DFT results

According to r2SCAN, Sc7Co8Sn7 (R3, #146) has a volume of 19 Å³/atom.

At the RPBE level, a CaNi5Pt42(0001) slab (P-3m1, #164) (remark: on the CaPt3 side of (0001), O next to Ca and Pt, H to Pt) shows an energy of H2O's fragments side by side in RPBE of -0.29 eV.

According to LDA, ZrPt27Au17B6 (P3m1, #156) has a volume of 15 Å³/atom.

According to HSE06, Zn10Ti19O48 (P2/m) has a volume of 11 Å³/atom.